Computed values

1. LaRh$_{2}$PtB in P4/mmm: DFT-r2SCAN formation energy -0.80 eV/atom